First-principles data

The etch step Br2(g) → Br (on a further Ge and a further Ge) + Br (on the site's own Ge), with the surface's Ge-Ge parted, and Ge-F formed (the first reaction of Br2 near the Ge-Ge back bond of (*Ge)2GeF2; once the site has reacted with 1 F2) on Ge(100)(2×1) with two F atoms per dimer (one on each Ge) (1.28 nm² cell) was studied in r2SCAN+rVV10, where its TS bond distance of the Br–Br bond cleaved in the reaction equals 2.59 angstrom.